First-principles data

compound & symmetry & system & theory & remark & result \\
\hline
β-Si$_3$N$_4$(0001) functionalized with NH$_2$ at 6.0/nm² and NH at 6.0/nm² & - & band of the bend of NH bonded to two Si (the 4th highest in wavenumber of 4 such; one mode per cell) at the reacting site after the step N-H* + Si(nPr)Cl3 → N-Si(nPr)Cl2* + HCl, cell covering 1.5 square nanometres & rev-vdW-DF2 & such values missed their lab check in r2SCAN+rVV10; the product may have lower forms & ω$_{harm}$ 937 1/cm \\
hcp Ru(0001) / 14.3 O atoms per nm² / CsCl-type RuAl(110) junction & - & bottom layer first, 15 lower to 8 upper surface cells, strain at most 2%, close-packed rows parallel & LDA + Landauer transport & the same calculation in r2SCAN missed its lab check on sharp joins of pure metals; an idealized interface; may not be converged; its magnetic state is unsure; a lower structure may exist & spin-up areal resistance 4.48 fΩ m²; RA of the spin-down channel alone 4.48 fΩ m² \\
+2 charge state of a peroxide created by self-trapping of holes in a-In-Ga-O (In-to-Ga ratio of 3 to 1) & - & on atoms within a few Å of an O site at the VBM, initial O–In bond lengths 2.02, 2.05 and 2.10 Å & HSE06 (relaxed in HSE06) & a learned potential made the glass; not checked against measurements, and a related check on crystals missed; one site in one model & effective Hubbard correlation energy U of the defect -0.79 eV \\
non-crystalline In–Ga–Zn oxide with [In]:[Ga]:[Zn] = 1:1:2 & - & O atom (bonded to 1 Ga and 3 Zn; 3.28 Å from the defect) at interstitial H (charge -1; as H on metal; nearest metals Zn at 1.5 Å, In at 2.0 Å, In at 3.3 Å, Zn at 3.6 Å and In at 3.7 Å) & DFT (r2SCAN) & such values missed their lab check; a learned potential made the glass; usually not the lowest form at this charge; includes a lasting rearrangement of the glass & C_Q(¹⁷O) 1.74 MHz; quadrupolar asymmetry 0.44 \\
AlH(OH)⁺ + OH⁻ channel in the electron-impact ion-pair dissociation of gas-phase AlH(OH)$_2$ & - & - & CCSD(T)//ωB97X-D3(BJ) & not checked against measurements & 0 K thermochemical threshold energy 10.86 eV \\
an isolated pair of neutral Cl and Cr atoms & - & lowest electronic state found, head-on collision, by centre-of-mass energy & scalar-relativistic PBE0 & not checked against measurements & internuclear separation at closest approach for E = 1 eV 1.632 Å; internuclear separation at closest approach for E = 3 eV 1.563 Å; internuclear separation at closest approach for E = 10 eV 1.410 Å; internuclear separation at closest approach for E = 30 eV 1.189 Å; internuclear separation at closest approach for E = 100 eV 0.913 Å; internuclear separation at closest approach for E = 300 eV 0.699 Å \\
C vacancy near the interface of SiO2 on 4H-SiC(11-20) & - & 3.8 Å inside the 4H-SiC as measured from interface 2, site with 4 bonds to Si & hybrid DFT (HSE06) & one site in one model; includes a wider rearrangement of the stack; this method missed its lab check & E$_t$ − E$_v$ (+2/0), 4H-SiC 1.19 eV; depth of the +2/0 charge transition level below the conduction band edge of 4H-SiC 1.95 eV; thermodynamic transition level ε(+2/0) relative to the valence band maximum of amorphous SiO$_2$ 3.31 eV; E$_{CBM}$(a-SiO$_2$) − ε(+2/0) 4.16 eV \\
O_i in a-In-Ga-Zn-O (In:Ga:Zn = 2:1:1) & - & at a site where it rests at charge 0 as a peroxide ion, with O bonded to Zn at 2.06 Å, In at 2.18 Å, In at 2.40 Å, and O bonded to In at 2.16 Å, In at 2.19 Å, Zn at 2.28 Å & HSE06 (relaxed in HSE06) & a learned potential made the glass; not checked against measurements, and a related check on crystals missed; one site in one model & charge-state transition level (0/-1) under the CBM 0.53 eV; charge-state transition level (-1/-2) under the CBM 1.14 eV; charge-state transition level (0/-2) referenced to the VBM 1.36 eV; acceptor ionization energy (0/-1) 1.66 eV; charge-state transition level (-1/-2) referenced to the VBM 1.06 eV \\
amorphous InGaZnO4 of low density (5.53 g/cm³) & - & Ga atom (bonded to 4 O; 3.36 Å from the defect) at interstitial H (charge -1; as H on metal; nearest metals Ga at 1.5 Å, Ga at 2.5 Å, Ga at 2.6 Å, Zn at 3.2 Å and Ga at 3.4 Å) & DFT (r2SCAN) & such values missed their lab check; a learned potential made the glass; usually not the lowest form at this charge; includes a lasting rearrangement of the glass & ⁷¹Ga C_Q -21.6 MHz; quadrupolar asymmetry 0.85 \\
the gas-phase reaction SiH2(NEt2)2 + HF → SiH2F(NEt2) + HNEt2 & - & - & transition-state theory on r²SCAN-D4//PBE0-D3(BJ) & not checked against measurements; the barrier from the reactants' complex may be much higher & lg(k′/s⁻¹) at 200 °C and 100 Pa coreactant partial pressure, pseudo-first-order 2.1; lg(k′/s⁻¹) at 300 °C and 100 Pa coreactant partial pressure, pseudo-first-order 2.1; lg(k′/s⁻¹) at 400 °C and 100 Pa coreactant partial pressure, pseudo-first-order 2.1 \\
methylated a-SiO$_2$ representing SiOCH, with surface densities of 2.8 nm⁻² for Si-CH$_3$ and 1.4 nm⁻² for OH & - & reaction Mo(CO)6 → Mo(CO)5* + CO, cell footprint 1.45 nm² & ωB97M-V//r²SCAN+rVV10 & not checked against measurements; one patch of a glass that a learned potential made; the slab may have a lower form & reaction energy from the separated reactants to the adsorbed products 0.28 eV; reaction energy between isolated reactants and isolated products 0.44 eV; ΔE$_{des}$ (gaseous product) 0.17 eV \\
N in place of one Si atom 3.1 Å below the Si-terminated C54-TiSi2(111) surface & - & axes a < b < c, N relaxes off the site & RPBE on rescaled rev-vdW-DF2 geometries & the same calculation in rev-vdW-DF2 missed its lab check on pure metals; the clean surface is partly reconstructed; a host atom moved far off its site; reference state: metastable, as a structure with a displaced host atom lies lower & E$_{segr}$ from a like site at 4.4 Å depth to this site (negative if exothermic) -0.18 eV \\
P42/nmc-phase HfO$_2$ whose cation sites are 3.12% Mg and whose O sites are 1.56% vacant, the vacancies compensating the dopant & - & coherent with the (001) plane of the polar phase at +1% biaxial strain, in its own most stable orientation, one SQS supercell (Hf$_{31}$MgO$_{63}$) & DFT (LDA) & the same calculation in r2SCAN+rVV10 missed its lab check; the tetragonal cell is distorted, and is tetragonal only on average & one third of the trace of the static dielectric tensor at fixed strain 28.5; static permittivity normal to the film at fixed strain, with its fourfold axis in the film's plane 30.3; lowest principal static dielectric constant at constant strain 20.7; middle eigenvalue of the static dielectric tensor at fixed strain 27.6; highest principal component of the static clamped-strain permittivity 37.0 \\
diamond cubic Si & #227 & interstitial Zn (Zn$_{i}$) & r²SCAN with HSE06 band edges & a lower state may be missing; a further charge may be stable & lower limit of the stable charge states 0.00 e \\
hafnium phosphide Hf$_3$P$_2$ & #62 & - & RPBE//rev-vdW-DF2 & not checked against measurements & formation energy from the elements (from solid Hf and black phosphorus) -1.1 eV/atom \\
CH$_2$CCH* → CH$_2$* + CHC* step on Si-terminated RhSi(011), MnP prototype, with b < a < c & - & - & harmonic transition-state theory on r²SCAN+rVV10//rev-vdW-DF2 & the same calculation in rev-vdW-DF2 missed its lab check on barriers & log₁₀ of the forward rate constant k$_f$ (s⁻¹) at 200 °C -4.9; log₁₀ of the forward rate constant k$_f$ (s⁻¹) at 300 °C -1.7; log₁₀ of the forward rate constant k$_f$ (s⁻¹) at 400 °C 0.6; base-10 logarithm of the per-site reverse rate constant in s⁻¹ at 300 °C and unit coverages 3.5 \\
bare Ge(100), with buckled dimers (p(2×2)) & - & O atom (bonded to Mo, and to Ge of the surface) of intact adsorbed MoO2Cl2, coverage 0.78 per nm² & HSE06 ΔSCF on r²SCAN+rVV10 geometries & its lab check passed, but had no case like this; less sure, as electrons probably drifted into a level that the hole pulls down & O 1s BE (vs. E$_{vac}$ of the adsorbate-free surface, one-point calibration to experiment) 535.53 eV \\
Pt & #225 & substitutional Al solute on the Pt site at a coherent (111) twin boundary & DFT (r2SCAN) & - & aluminum Bader net charge at the nearest site to the fault plane 2.27 e; d$_{NN}$(Al), site closest to fault plane 2.743 Å; Bader charge of Al far from the fault 2.29 e; Al nearest-neighbour distance far from the fault plane 2.73 Å; relaxation volume far from the fault -2.0 Å³ \\
an O vacancy near the interface of Si2N2O on Si(001) & - & 0.1 Å into the Si from interface 2, at a site bonded to 2 Si & hybrid DFT (HSE06) & one site in one model; shallow levels aren't counted & equilibrium charge state for any Fermi level position in the Si gap 0.00 e \\
FeB-type HfSi & #62 & r2SCAN-optimized geometry with lattice parameters b < c < a & PBEsol + Boltzmann transport with a constant mean free path & the same calculation in r2SCAN missed its lab check & 1/(e·abs(mean R$_H$)) at 295 K 0.610 ×10²² cm⁻³; Hall mobility μ$_H$ at 295 K per nanometer of mean free path 3.34 cm2/V·s \\
interstitial H in amorphous In-Ga-Zn oxide (In:Ga:Zn = 3:1:1) & - & charge -1, with H bonded to In at 1.79 Å, Zn at 1.85 Å, and 2.42 Å from the nearest O & DFT (r2SCAN) & a learned potential made the glass; this method's wavenumbers just missed their lab check & highest-frequency H vibrational mode (harmonic) 1576 1/cm; Bader charge on H -0.40 e \\
the gas-phase reaction InH2F → InHF + H & - & - & CCSD(T)//PBE0-D3(BJ) & not checked against measurements & bond strength as the dissociation enthalpy at T = 298 K 291.5 kJ/mol \\
clean NiAl(110) surface & - & reaction HfCl4 → HfCl3* + Cl* at a full inhibitor layer of aniline (bound by aniline → C6H6N* + ½ H2; 4.3 per nm²), cell footprint 0.92 nm² & r²SCAN+rVV10 & not checked against measurements; the inhibitors move aside, over an unknown barrier; the top may be a constrained point on the way into the layer & E$_{TS}$ − E(separated reactants) 0.78 eV; surface reaction barrier starting from the adsorbed state 1.21 eV; shift of the transition-state energy by the inhibitor, inhibited less uninhibited surface, each at its best site 1.95 eV \\
perovskite SrTiO3 with 1 La for Sr and 1 Al for Ti in 4 formula units & - & lowest arrangement found, (001) film at -1% biaxial strain, space group P2, pseudocubic axes a ≤ b & DFT (PBEsol) & not checked against measurements; for one orientation of the dopants & a 3.821 Å; lattice parameter b 3.821 Å; cell parameter along the c axis 3.907 Å; formula unit volume V$_{fu}$ 57.05 Å³; mean angle subtended at a shared anion by adjacent octahedral cations 170.8 deg \\